DFT results

HISS+SOC predicts that Pb$_{2}$CaF$_{6}$ in Immm (using the SrPb$_{2}$F$_{6}$ cell parameters) has a computed band gap of 6.02 eV.

r2SCAN meta-GGA gives Ni5SiAs in P4/mmm a density of states within about 0.2 eV of the Fermi level of 0.552 states/eV per atom.

HSE06 hybrid DFT gives WCuAl in P3112 a volume of 14.4 Å³ per atom.

r2SCAN meta-GGA predicts that Ga$_{4}$CaO$_{7}$ in C2/c has an energy of formation of -2.31 eV per atom.

PBEsol+SOC predicts that Nb$_{2}$Ba$_{2}$Se$_{2}$OF$_{2}$ in I4/mmm (remark: doubtful) has a density of states within about 0.2 eV of the Fermi level of 0.489 states/eV per atom.

r2SCAN meta-GGA gives Ag$_{3}$Au in I4/mmm a computed band gap of 0.00 eV.

MS2 predicts that ZnScAl$_{2}$ in F$\bar{4}$3m (using the Mg$_{2}$ScZn cell parameters) (remark: doubtful) has a density of states within about 0.2 eV of the Fermi level of 0.722 states/eV per atom and a mean Fermi velocity of 6.176 10⁵ m/s.

DFT (PBEsol) gives ordered TiPtPdIn$_{0.5}$Al$_{0.5}$ in P$\bar{4}$m2 a lowest optical phonon at the zone centre (negative if imaginary) of 48.98 cm⁻¹.

SevenNet-0 (machine-learned potential) predicts that B3GaSb4 in P3m1 has a lowest optical phonon at the zone centre (negative if imaginary) of 34.77 cm⁻¹.

DFT (PBEsol) gives Na3Cu2AuC6 in C2/m (remark: doubtful) a mean electronic relative permittivity of 5.057 and a long-wavelength refractive index (mean over directions) of 2.249.

HSE06+D3(BJ) gives Bi$_{3}$S$_{3}$O$_{2}$ in I4/mmm (+3% [100] uniaxial strain, lateral dimensions fixed) a computed band gap of 0.59 eV.

r²SCAN+D3(BJ) gives tantalum(V) oxide (Ta$_{2}$O$_{5}$) in Pmmn (remark: without LO-TO splitting) a top optical phonon of 1014 cm⁻¹.

r2SCAN meta-GGA gives LaRuRh2B in P4/mmm a volume of 15.4 Å³ per atom.

PET-OMat-S (machine-learned potential) predicts that HfSrP$_{2}$O$_{8}$ in P$\bar{3}$m1 (remark: without LO-TO splitting) has a top optical phonon of 1166 cm⁻¹.

r2SCAN meta-GGA predicts that NbTa$_{2}$Li$_{3}$O$_{9}$ in Cmmm has a volume of 12.2 Å³ per atom.

r2SCAN meta-GGA gives MgIn2SnO6 in R3 (-0.5% uniaxial strain along [1-100]) an energy relative to the unstrained cell of 0.202 meV/atom and a uniaxial stress, positive in tension of -1.085 GPa.

HSEsol+SOC predicts that Mg$_{2}$SiTeSe$_{3}$ in Cm (remark: doubtful: it includes the strain energy of another functional's geometry) has an energy of mixing from Mg2SiSe4 and Mg2SiTe4 in the I-42m structure of 7.592 meV/atom.

optB88-vdW predicts that ZrSc$_{4}$Ag in P4/mmm has a volume of 22.4 Å³ per atom.

HSE06 hybrid DFT predicts that Ca4Al6O13 in I-43m has an energy of formation of -3.14 eV per atom.

HSE06 hybrid DFT gives InZnTi$_{4}$O$_{2}$ in P$\bar{6}$m2 a lowest optical phonon at the zone centre (negative if imaginary) of 72.88 cm⁻¹.

PET-MAD-S 1.6 (machine-learned potential) gives HfCdF$_{6}$ in Fm$\bar{3}$m an energy of formation of -3.48 eV per atom.

r2SCAN meta-GGA gives La2CoRh2Ni in C2/m (+1.6% uniaxial strain along [010], other dimensions held) (remark: without LO-TO splitting) a top optical phonon of 225 cm⁻¹.

HSE06 hybrid DFT gives ordered LiI$_{0.25}$Cl$_{0.25}$Br$_{0.5}$ in I$\bar{4}$ a computed band gap of 5.62 eV.

LDA+SOC gives ordered MgS$_{0.8}$Te$_{0.2}$ in I$\bar{4}$m2 (under biaxial strain of +1% in the (001) plane) a computed band gap of 1.56 eV.

PBEsol+SOC gives YCsS$_{2}$ in R$\bar{3}$m a computed smallest direct gap of 2.482 eV.

HSE06 hybrid DFT gives AuCrLu$_{2}$C in P4/mmm (under 4 GPa pressure) (remark: without LO-TO splitting) a top optical phonon of 724 cm⁻¹.

DFT (PBEsol) predicts that In2Ga2PSbAsN in Pm has a bulk modulus of 68 GPa.

revTPSS predicts that ZnMg$_{5}$O$_{6}$ in P4/mmm (remark: doubtful: it includes the strain energy of another functional's geometry) has an energy of formation of -2.56 eV per atom.

PET-OMat-S (machine-learned potential) predicts that In$_{3}$Lu$_{6}$PN$_{2}$ in C2/m has a lowest optical phonon at the zone centre (negative if imaginary) of 61.48 cm⁻¹.

HSE06 hybrid DFT gives ScBiS2 in C2/c (-1.6% uniaxial strain along [010]) a volume of 24.4 Å³ per atom.

r²SCAN+SOC predicts that L12 InPt$_{3}$ in Pm$\bar{3}$m (+2.4% [001] uniaxial strain) has a density of states within about 0.2 eV of the Fermi level of 0.698 states/eV per atom, a mean Fermi velocity of 3.536 10⁵ m/s, an energy relative to the unstrained cell of 4.489 meV/atom and a uniaxial stress, positive in tension of 3.673 GPa.

DFT-LDA gives ordered Ga$_{1.5}$Al$_{1.5}$PBi$_{2}$ in P3m1 a volume of 26.8 Å³ per atom.